Simulation summary

formula; space group; method; net magnetic moment μ [Bohr magnetons per atom]
Fe7Co4Ga; P-1; r²SCAN; 2.20